Calculated properties

| Compound | Space group | Case | Method | Result |
|---|---|---|---|---|
| Ta3Nb2CrC6 | P3m1 | - | DFT (LDA) | density of electronic states g(E) within roughly 0.4 eV on either side of the Fermi level 0.429 states/eV per atom; spin polarization near the Fermi level 16.96 %; maximum local spin moment 1.613 Bohr magnetons |
| Pd3CuSn2Sb6 | R-3, #148 | - | DFT (r2SCAN) | density of electronic states g(E) within roughly 0.4 eV on either side of the Fermi level 0.464 states/eV per atom |
| PtAgF6 | P-31c, #163 | - | DFT (r2SCAN) | density of electronic states g(E) within roughly 0.4 eV on either side of the Fermi level 0.724 states/eV per atom; relative energy vs. the R-3 polymorph 5.14 meV per atom |
| MnFeCo4Ga2 | R3m, #160 | R3m atomic arrangement with 75% mixed pairs | DFT (PBEsol) | density of electronic states g(E) within roughly 0.4 eV on either side of the Fermi level 0.568 states/eV per atom; spin polarization near the Fermi level 28.24 %; maximum local spin moment 2.787 Bohr magnetons; total energy with respect to the R-3m configuration with 100% unlike-atom pairs 24.45 meV per atom |